DFT results

formula; symmetry; case; theory; remark; result
H4LaLu; P4/nmm; superlattice with 2/2 periodicity; optPBE-vdW; -; density of states within about 0.4 eV of the Fermi level 0.265 states/eV per atom
CCdSc3; Pm-3m; -; MACE-MPA-0 (machine-learned potential); -; bulk modulus 91 GPa
2H-CuO2Sc; P63/mmc; -1% [1-100] uniaxial strain; rigid-ion Morse (force field); -; "energy relative to the unstrained cell 0.797 meV/atom; uniaxial stress, positive in tension -2.004 GPa"
Si4TaTi; F222; -; rev-vdW-DF2; -; density of states within about 0.2 eV of the Fermi level 0.268 states/eV per atom
CaSe3Sn2; Immm; +0.75% shear, axes [001] and [010]; SG4; -; theoretical band gap 0.4 eV
PdSe2I6; P-1; at 4 GPa; DD-r²SCANH; -; theoretical smallest direct gap 0.790 eV
AuPd4; C2/m; -; optB88-vdW; -; density of states within about 0.2 eV of the Fermi level 1.803 states/eV per atom
BN3Sc2; C2/m; -; GGA-PBEsol; -; density of states within about 0.4 eV of the Fermi level 0.134 states/eV per atom
Cd3MnSe4; P-42m; -; MACE-MPA-0 (machine-learned potential); -; volume 29 Å³ per atom
Mg3ZnO4; Pmm2; at 8 GPa; r²SCAN; -; theoretical smallest direct gap 3.801 eV
BrCsLi2Te; I4mm; -; LDA; -; hole mass (harmonic mean over directions) 0.972 m_e
Sc2SbTe; R-3m; on the lattice of Sc2SbSe; HSE; without LO-TO splitting; highest zone-center phonon frequency 267 cm⁻¹